bare Ru(0001), reaction Hf(NMe2)4 → Hf(NMe2)3* + NMe2* (Hf(NMe2)4 = tetrakis(dimethylamido)hafnium) at a full inhibitor layer of C6H6 (bound by C6H6 → C6H6*; 2.5 per nm²), 1.57 nm² cell, gas at 10 Pa
functional: transition-state theory on r²SCAN+rVV10
remark: not checked against measurements; from a constrained structure, not a true saddle; includes a rearrangement of the surface; the inhibitors move aside, over an unknown barrier; the product can fall back, so it assumes a further step that takes 1 s; with estimated vibrations
log10 of the site-normalized net reaction rate in s⁻¹ at 150 °C, with competing channels neglected: -24.6
log10 of the site-normalized net reaction rate in s⁻¹ at 250 °C, with competing channels neglected: -23.7
log10 of the site-normalized net reaction rate in s⁻¹ at 350 °C, with competing channels neglected: -23.1

methylated a-SiO2 representing SiOCH, with surface densities of 2.8 nm⁻² for Si-CH3 and 1.4 nm⁻² for OH, reaction OH* + ethanedithiol → C2H5S2* + H2O (ethanedithiol = 1,2-ethanedithiol), 1.45 nm² cell, gas at 10 Pa
functional: transition-state theory on HSE06-D3(BJ)//r²SCAN+rVV10
remark: r2SCAN+rVV10 missed its lab check on sticking probabilities; a lower path may exist; one patch of a glass that a learned potential made; the slab may have a lower form; with estimated vibrations
log10 of the site-normalized net reaction rate in s⁻¹ at 150 °C, with competing channels neglected: -11.3
log10 of the site-normalized net reaction rate in s⁻¹ at 250 °C, with competing channels neglected: -9.2
log10 of the site-normalized net reaction rate in s⁻¹ at 350 °C, with competing channels neglected: -7.8
log10 of the site-normalized net reaction rate in s⁻¹ at 450 °C, with competing channels neglected: -6.7

a-Si3N4 with an areal density of 4.3 per nm² for NH2 and 4.3 per nm² for NH, reaction Mo(CO)6 → MoC6O6(NH2)* (in which the surface's Si-N bond parts, with what it took from the surface in brackets) at a full inhibitor layer of benzotriazole (bound by benzotriazole + NH2* → C6H4N3* + NH3; 3.4 per nm²), less one molecule per cell,, 1.16 nm² cell, gas at 10 Pa
functional: transition-state theory on optB88-vdW//r²SCAN+rVV10
remark: not checked against measurements; from a constrained structure, not a true saddle; its edge-sharing tetrahedra may be unusually reactive; one patch of a glass that a learned potential made; the final products' energy is unknown; the slab has a lower form; with estimated vibrations
log10 of the site-normalized net reaction rate in s⁻¹ at 150 °C, with competing channels neglected: -34.6
log10 of the site-normalized net reaction rate in s⁻¹ at 250 °C, with competing channels neglected: -28.0
log10 of the site-normalized net reaction rate in s⁻¹ at 350 °C, with competing channels neglected: -23.6

amorphous HfO2 with 6.7 OH per nm², reaction [CH3O3S]* + Hf(NMe2)4 → NMe2* + [CH3O3S]Hf(NMe2)3* (Hf(NMe2)4 = tetrakis(dimethylamido)hafnium) at a full inhibitor layer of methanesulfonic acid (bound by MeSO3H + OH* → CH3SO3* + H2O; 4.2 per nm²), 1.19 nm² cell, gas at 10 Pa
functional: transition-state theory on rev-vdW-DF2//r²SCAN+rVV10
remark: not checked against measurements; from a constrained structure, not a true saddle; in the adsorbed product the ligand only bridges to the surface; one patch of a glass that a learned potential made; the constraint may raise the top; the product can fall back, so it assumes a further step that takes 1 s; with estimated vibrations
log10 of the site-normalized net reaction rate in s⁻¹ at 150 °C, with competing channels neglected: -34.7
log10 of the site-normalized net reaction rate in s⁻¹ at 250 °C, with competing channels neglected: -32.1
log10 of the site-normalized net reaction rate in s⁻¹ at 350 °C, with competing channels neglected: -30.3